harmonic transition-state theory on r2SCAN+rVV10//rev-vdW-DF2 gives the reaction Mo(CH2CHCH2)Cp(CO)2* → Mo(CH2CHCH2)Cp(CO)* + CO* on Mo(110) precovered with 11.4 H per nm² (in-plane cell area 1.75 nm²) (remark: the same calculation in rev-vdW-DF2 missed its lab check on clean surfaces' barriers; no saddle, as the path falls straight to the products; may be too fast, as any rise to the separated fragments isn't counted) a log10 of the reaction probability per collision from the gas (300 °C, if the layer doesn't block it) of 0.0.

harmonic transition-state theory on RPBE//rev-vdW-DF2 predicts that the reaction Rh(acac)(CO)2* → Rh(CO)2* + acac* on Rh(111) precovered with 23.5 B per nm² (1.57 nm² cell, acac: acetylacetonate) (remark: the layer has a lower arrangement that the search missed; the saddle has no imaginary mode on a rigid slab; the surface itself rearranges; the search may have missed a lower arrangement of the layer; may be too fast, as any rise to the separated fragments isn't counted) has a log10 of the reaction probability per collision from the gas (300 °C) of -13.5.

harmonic transition-state theory on rev-vdW-DF2 gives the reaction N2H4* → 2 NH2* on Ir(111) precovered with 1.2 (MeCp) per nm² (1.61 nm² cell) (remark: this method missed its lab check on clean surfaces' barriers; any barrier to entering the layer is left out) a log10 of the reaction probability per collision from the gas (300 °C, if the layer doesn't block it) of 0.0.

harmonic transition-state theory on optB88-vdW//rev-vdW-DF2 predicts that the surface reaction N₂H₄(ads) → 2 NH₂(ads) on Ru(0001) with 1.3 preadsorbed Cp ligands per nm² (in-plane cell area 1.59 nm²) (remark: the same calculation in rev-vdW-DF2 missed its lab check on clean surfaces' barriers; any barrier to entering the layer is left out) has a log10 of the reaction probability per collision from the gas (300 °C, if the layer doesn't block it) of 0.0.

harmonic transition-state theory on r2SCAN+rVV10//rev-vdW-DF2 gives the reaction Cu(acac)2* → Cu(acac)* + acac* on Al-terminated θ-CuAl2(001) precovered with 2.7 C2H5 per nm² (1.83 nm² cell, acac: acetylacetonate) (remark: the same calculation in rev-vdW-DF2 missed its lab check on clean surfaces' barriers; the saddle has no imaginary mode on a rigid slab; the surface itself rearranges; may be too fast, as any rise to the separated fragments isn't counted) a log10 of the reaction probability per collision from the gas (300 °C, if the layer doesn't block it) of 0.0.

harmonic transition-state theory on RPBE//rev-vdW-DF2 gives the reaction SiHCl3* → SiCl3* + H* on Si-terminated tetragonal MoSi2(112) precovered with 12.1 O per nm² (1.24 nm² cell) (remark: the layer has a lower arrangement that the search missed; the surface itself rearranges; may include a further rebuilding of the surface; only an estimate, as no saddle converged) a log10 of the reaction probability per collision from the gas (300 °C, if the layer doesn't block it) of -18.6.

harmonic transition-state theory on RPBE//rev-vdW-DF2 gives H loss from adsorbed SiH₂Cl₂ to give SiHCl₂* and H* on the Co/Si termination of CoSi(100) after preadsorption of 8.5 Cl atoms nm⁻² (in-plane cell area 1.17 nm²) (remark: the surface itself rearranges; getting through the layer probably has a higher barrier) a log10 of the reaction probability per collision from the gas (300 °C, if the layer doesn't block it) of -25.4.